Simulation summary

We ran r2SCAN molecular dynamics on one impact of a neutral 25 eV F atom on fluorinated monoclinic HfO2(-111), with 18.3 F per nm² (incident along the normal, on a line that passes 1.14 Å from F 1.0 Å above the top and 1.30 Å from Hf 0.5 Å below the top, slab at 0 K, depths below the host's highest atom, negative above it) (remark: one trajectory, not a mean) and found that its rise in potential energy 0.6 fs into the simulation is -0.03 eV, its rise in potential energy 4.5 fs into the simulation is -0.07 eV, its rise in potential energy 8.5 fs into the simulation is 0.37 eV, its rise in potential energy 12.6 fs into the simulation is 3.38 eV, its rise in potential energy 17 fs into the simulation is 2.23 eV and its rise in potential energy 21.6 fs into the simulation is 3.98 eV. When an In atom (neighbours O at 2.09, 2.11, 2.16, 2.17 and 2.24 Å; nearest metal In at 3.06 Å; 2.25 Å from the defect) at an O vacancy (charge +1; the missing O was bonded to 4 In; nearest metals In at 2.0 Å, In at 2.3 Å, In at 2.4 Å, In at 2.8 Å and In at 4.0 Å) in amorphous In₂O₃ is calculated with LAK on r2SCAN geometries (remark: not checked against measurements; a learned potential made the glass; it may ionize in a larger cell; the isotropic part lacks core polarization; this form is never the stable one in HSE06), the isotropic hyperfine parameter a for In-115 is 233 MHz, the smallest-magnitude principal value of the ¹¹⁵In hyperfine tensor is 205 MHz, the second-strongest principal hyperfine coupling to the indium-115 nucleus is 209 MHz and the ¹¹⁵In HFCC (largest-magnitude principal component) is 285 MHz. We ran rev-vdW-DF2 on breakdown of RhCl(CO)₂* into RhCl(CO)* and CO* on an Rh(111) surface carrying a preadsorbed B layer of 23.8 atoms per nm² (supercell area of 1.01 nm²) (remark: this method missed its lab check on clean surfaces' barriers; the layer has a lower arrangement that the search missed; the barrier may be too high, as the path starts above the reactants' lowest state; the surface itself rearranges; the layer rearranges into a lower form than its reference) and found that its energy of the activated complex relative to the reactant in the gas phase is -3.28 eV and its difference in gas-referenced transition-state energy between the covered and clean surfaces (covered − clean) is 0.01 eV. When the decomposition AlBrCl₃* → AlBrCl₂* + Cl* over Al-terminated γ-TiAl(110) is calculated with r2SCAN+rVV10//rev-vdW-DF2 (remark: this method puts whole depositions too far uphill; the slab's lower magnetic state isn't used), the reaction energy with each species adsorbed separately is -0.27 eV. When a Si dangling bond (backed by three Si, a centre of the Pb family) near the interface of nitrided SiO₂ layer on Si(110) (interface 2, 1.0 Å on the Si side, Fermi level at the Si valence-band top, referenced to H₂ molecules) is calculated with HISS (remark: one site in one model; not checked against measurements), the formation energy of the charge state +1 defect from the hydrogen-passivated site is 1.07 eV, the formation energy of the charge state 0 defect from the hydrogen-passivated site is 1.21 eV and the formation energy of the charge state -1 defect from the hydrogen-passivated site is 2.46 eV. When C₂H₆/H:4H-SiC(0001), with each top-layer Si bonded to a single H (molecular adsorption, coverage 1.02 nm⁻²) is calculated with HSE06-D3//r2SCAN+rVV10 (remark: not checked against measurements), the E_slab+ads − E_slab − E_ads,free is -0.20 eV. When a H interstitial in 2H-tungsten diselenide (2H polytype, at the measured lattice, charge +1, atom: W with 1 H at 1.91 Å and 6 Se at 2.52 to 2.55 Å, 1.9 Å from the defect) is calculated with r2SCAN meta-GGA, the W Bader charge q (ground state) is 1.16 e and the change in W Bader charge relative to the perfect crystal is 0.08 e. When a Zn atom (bonded to 4 O; 3.68 Å from the defect) at an O vacancy holding one H (charge -1; as H on metal; the missing O was bonded to 2 In and 2 Ga; nearest metals Ga at 2.1 Å, In at 2.4 Å, Ga at 2.4 Å, In at 2.8 Å and In at 3.2 Å) in amorphous InGaZnO₄ quenched at 270 K/ps is calculated with LAK on r2SCAN geometries (remark: such values missed their lab check; a learned potential made the glass; it may ionize in a larger cell; metals trap two of the electrons, and in HSE06 such forms are almost never as stable as charge +1; includes a lasting rearrangement of the glass), the electric quadrupole interaction constant C_Q(⁶⁷Zn) is 16.5 MHz. We ran ωB97M-V//ωB97X-D3(BJ) on the appearance of Br⁺ from gaseous MoBr₂(CO)₄ under electron impact (co-products: MoBr(CO)₄ + 2 e⁻) (remark: not checked against measurements) and found that its E_th (thermochemical, 0 K) is 14.36 eV. We ran ωB97M-V//ωB97X-D3(BJ) on the gas-phase dissociation RuCp(SiH3)(CO)2 → RuCp(SiH3)(CO) + CO (remark: not checked against measurements) and found that its bond dissociation energy D_0 is 1.80 eV. When the etch step (*N)SiF3 + HF(g) + H2O(g) → *NH + H2O(g) + SiF4(g) (HF breaking the last Si-N back bond, with H2O as the proton's relay; once the site has reacted with 2 HF; the site also has a dative bond to *NH2) on a-Si₃N₄ surface model with 4.3 NH₂ sites and 4.3 NH sites per nm² (attack on the 1.72 Å bond of Si, initially 1.61, 1.61 and 1.63 Å from its three F neighbours and 1.72 and 2.15 Å from its two N neighbours, 1.16 nm² slab cell) is calculated with r2SCAN+rVV10 (remark: one patch of a glass that a learned potential made; one site of one small amorphous model; the surface is metastable, as it has a lower form), the zero-point energy term ΔZPE in the reaction barrier from the adsorbed state is -0.08 eV, the zero-point vibrational energy (ZPVE) contribution to the transition state energy relative to isolated reactants is 0.12 eV and the ZPE correction to the coadsorption energy of both molecules before reaction is 0.20 eV. We ran r2SCAN+rVV10 on the reaction Hf(MeCp)2Me(OMe) → C14H19HfO* + H* (by C-H scission; Hf(MeCp)2Me(OMe) = methoxo(methyl)bis(methylcyclopentadienyl)hafnium) at a full inhibitor layer of 3-hexyne (bound by hexyne → C6H9* + ½ H2; 3.2 per nm²), less one molecule per cell, on clean (0001) surface of ruthenium (surface cell area 1.57 nm²) and found that its atoms-in-molecules (AIM) charge of the reacting Ru atom at the transition state is 0.09 e, its atoms-in-molecules (AIM) charge of the reacting C atom at the transition state is 0.49 e and its atoms-in-molecules (AIM) charge of the reacting H atom at the transition state is -0.12 e.